Crystal & System & Method & Quadrupole coupling eQVzz/h of ²⁵Mg [MHz] & Field-gradient asymmetry η & Net spin on the atom (in its Voronoi cell) [electrons] & Net s spin on the atom (in its PAW sphere) [electrons] & Net p spin on the atom (in its PAW sphere) [electrons] & Net d spin on the atom (in its PAW sphere) [electrons] \\
\hline
rock-salt magnesium oxide & Pd_Mg, charge -1, spin 1/2, about D4h symmetry, nucleus: Mg with 6 O at 1.99 to 2.12 Å, 4.23 Å from the atom with the most spin, mean of 4 alike & HSE06 & -5.47 & 0.08 & 0.005 & 0.001 & 0.001 & 0.001 \\